Calculated properties

| Formula | Case | Method | Remark | Quadrupole coupling C_Q of ¹¹⁵In [MHz] |
|---|---|---|---|---|
| low-density a-InGaZnO₄ (ρ = 5.24 g/cm³) | In atom (bonded to 6 O; to 5 O without the defect; 3.42 Å from the defect) at an O vacancy holding two H (charge 0; as two H on metals; the missing O was bonded to 2 In and 2 Zn; nearest metals In at 1.9 Å, In at 2.2 Å, Zn at 2.3 Å, Zn at 2.3 Å and Ga at 3.4 Å) | LAK on r2SCAN geometries | such values missed their lab check, which had only other elements; a learned potential made the glass; the sign means little, as η is near 1 | 224 |